Compound; Symmetry; Case; Method; Remark; Result
orthorhombic CuTe; -; r²SCAN geometry, a < b < c setting; r2SCAN meta-GGA; "without dispersion, so weakly bound layers or chains may lie too far apart; the lattice has imaginary phonons at 295 K in one or more functionals"; "product ρλ of resistivity and mean free path (constant mean free path, along a) 9.25 ×10⁻¹⁶ Ω m²; product ρλ of resistivity and mean free path (constant mean free path, along b) 13.4 ×10⁻¹⁶ Ω m²; product ρλ of resistivity and mean free path (constant mean free path, along c) 662 ×10⁻¹⁶ Ω m²; product ρλ of resistivity and mean free path (constant mean free path, from the conductivity's mean over directions) 16.3 ×10⁻¹⁶ Ω m²"
Ge; Fd-3m; primary knock-on germanium atom, PKA bonded to 4 Ge, 144-atom supercell, T = 0 K, recoil about 3° off [111] and 3° from the direction to a bonded neighbor, impact parameter 0.1 Å with the Ge atom 2.5 Å ahead; r2SCAN molecular dynamics; "not checked against measurements; from the kinematics of one head-on collision with a free atom"; "minimum H ion energy to give the threshold recoil (for any lasting damage) 211 eV; minimum He ion energy to give the threshold recoil (for any lasting damage) 57.6 eV; minimum B ion energy to give the threshold recoil (for any lasting damage) 25.3 eV; minimum F ion energy to give the threshold recoil (for any lasting damage) 17.3 eV; minimum Ar ion energy to give the threshold recoil (for any lasting damage) 12.4 eV; minimum As ion energy to give the threshold recoil (for any lasting damage) 11.4 eV"